formula & symmetry & system & method & result \\
\hline
Mg$_{6}$HfS$_{8}$ & Fm$\bar{3}$m & (210) face, outermost layer Mg$_{2}$HfS$_{4}$, subsurface Mg$_{4}$S$_{4}$ and, on the other side, outermost layer Mg$_{4}$S$_{4}$, subsurface Mg$_{2}$HfS$_{4}$ & r2SCAN meta-GGA & surface energy averaged over both terminations 0.77 J m⁻²; filled surface-state level above E$_{v}$ 0.58 eV; half the trace of the mean surface stress tensor (tensile positive) 0.4 N/m \\
YZn5 & P6/mmm & (10-11) surface, ending in YZn2 over Zn and, on the other side, ending in Zn over Zn and Zn & r2SCAN meta-GGA & surface energy averaged over both terminations 1.36 J m⁻²; half the trace of the mean surface stress tensor (tensile positive) 1.5 N/m \\
L12 Ni$_{3}$Pd & - & (100) face, outermost layer NiPd, subsurface 2 Ni and, on the other side, outermost layer 2 Ni, subsurface NiPd & r2SCAN meta-GGA & surface energy averaged over both terminations 2.21 J m⁻²; half the trace of the mean surface stress tensor (tensile positive) 2.1 N/m \\
MgCdSi$_{2}$P$_{4}$ & I$\bar{4}$ & (110) face, outermost layer P, subsurface CdSi and, on the other side, outermost layer P, subsurface MgSi & r2SCAN meta-GGA & surface energy averaged over both terminations 0.86 J m⁻²; lowest empty surface level below the bottom of the conduction band 0.37 eV; half the trace of the mean surface stress tensor (tensile positive) 0.9 N/m \\
TiFeRhAl & F$\bar{4}$3m & (100) face, outermost layer FeRh, subsurface TiAl and, on the other side, outermost layer TiAl, subsurface FeRh & r2SCAN meta-GGA & surface energy averaged over both terminations 3.20 J m⁻²; half the trace of the mean surface stress tensor (tensile positive) 3.1 N/m \\
Sr2Ag2NiO2Se2 & I4/mmm & (103) surface, ending in SrAg over Se and, on the other side, ending in NiO over SrAg & r2SCAN meta-GGA & surface energy averaged over both terminations 0.73 J m⁻²; filled surface-state level above E$_{v}$ 0.21 eV; half the trace of the mean surface stress tensor (tensile positive) 0.5 N/m \\
ZrCo$_{4}$Zn & F$\bar{4}$3m & (110) face, outermost layer 2 Co, subsurface ZrCo$_{2}$Zn and, on the other side, outermost layer ZrCo$_{2}$Zn, subsurface 2 Co & r2SCAN meta-GGA & surface energy averaged over both terminations 2.24 J m⁻²; half the trace of the mean surface stress tensor (tensile positive) 2.0 N/m \\
Ag$_{3}$PdF$_{7}$ & Cm & (110) face, outermost layer F, subsurface Ag, F and F and, on the other side, outermost layer F, subsurface Ag & r2SCAN meta-GGA & surface energy averaged over both terminations 0.41 J m⁻²; half the trace of the mean surface stress tensor (tensile positive) 0.1 N/m \\
ordered IrGe$_{0.75}$Si$_{0.25}$ & Pm & (100) face, outermost layer half a plane of Ge, subsurface 2 Ir and Ge and, on the other side, outermost layer half a plane of Ge, subsurface Ge, 2 Ir and Si & r2SCAN meta-GGA & surface energy averaged over both terminations 2.07 J m⁻²; half the trace of the mean surface stress tensor (tensile positive) 2.0 N/m \\
AuMn3N & Pm-3m & (111) surface, Mn3Au termination above N and, on the other side, N termination above Mn3Au & r2SCAN meta-GGA & surface energy averaged over both terminations 1.87 J m⁻²; half the trace of the mean surface stress tensor (tensile positive) 0.0 N/m \\
Sr$_{2}$CaAg$_{2}$Al$_{7}$ & R$\bar{3}$m & (10$\bar{1}$1) face, outermost layer Ca, subsurface Al and, on the other side, outermost layer Al, subsurface Sr & r2SCAN meta-GGA & surface energy averaged over both terminations 0.86 J m⁻²; half the trace of the mean surface stress tensor (tensile positive) 0.9 N/m \\
ScCo$_{6}$Ge$_{4}$ & P$\bar{6}$m2 & (10$\bar{1}$0) face, outermost layer half a plane of Sc, subsurface Co and, on the other side, outermost layer half a plane of Sc, subsurface 2 Co & r2SCAN meta-GGA & surface energy averaged over both terminations 1.92 J m⁻²; half the trace of the mean surface stress tensor (tensile positive) -0.5 N/m \\